Formula & Symmetry & Case & Functional & Remark & Result \\
\hline
wurtzite aluminum nitride & - & O_N–C_N center, charge +1, spin 1/2, about C1 symmetry, nucleus: N with 4 Al at 1.86 to 1.94 Å, 3.08 Å from the atom with the most spin & PBEsol on HSE06 geometries & - & ¹⁴N Fermi contact hyperfine constant 4.47 MHz; ¹⁴N dipolar HFCC A_dip (A∥ = A_iso + 2A_dip) 3.12 MHz; ¹⁴N nuclear quadrupole coupling constant 0.44 MHz; Voronoi atomic spin population ρ 0.059 electrons \\
h-BN & P63/mmc & C on N's site next to interstitial H, at the measured lattice, charge -1, spin 1/2, about C3v symmetry, nucleus: N with 3 B at 1.43 to 1.45 Å, 3.02 Å from the atom with the most spin, mean of 6 alike & PBEsol on HSE06 geometries & this charge is never the stable one & ¹⁴N Fermi contact hyperfine constant -1.10 MHz; ¹⁴N dipolar HFCC A_dip (A∥ = A_iso + 2A_dip) 0.08 MHz; ¹⁴N nuclear quadrupole coupling constant -0.41 MHz; Voronoi atomic spin population ρ 0.001 electrons \\
β-silicon nitride & #176 & Hf_Si–C_Si center, charge -1, spin 1/2, about Cs symmetry, nucleus: N with 3 Si at 1.73 to 1.75 Å, 3.84 Å from the atom with the most spin, mean of 2 alike & HSE & - & ¹⁴N Fermi contact hyperfine constant 6.53 MHz; ¹⁴N dipolar HFCC A_dip (A∥ = A_iso + 2A_dip) 0.40 MHz; ¹⁴N nuclear quadrupole coupling constant -2.36 MHz; EFG asymmetry parameter η 0.17; Voronoi atomic spin population ρ 0.010 electrons; Ns↑ − Ns↓ in the atom's PAW sphere 0.002 electrons \\
hexagonal gallium nitride & - & Mn_Ga–As_N center, charge +1, spin 3/2, about Cs symmetry, nucleus: N with 1 Mn at 1.90 Å and 3 Ga at 1.98 Å, 1.9 Å from the atom with the most spin & PBEsol on HSE06 geometries & - & ¹⁴N Fermi contact hyperfine constant -2.45 MHz; ¹⁴N dipolar HFCC A_dip (A∥ = A_iso + 2A_dip) -1.52 MHz; ¹⁴N nuclear quadrupole coupling constant 0.73 MHz; Voronoi atomic spin population ρ 0.008 electrons \\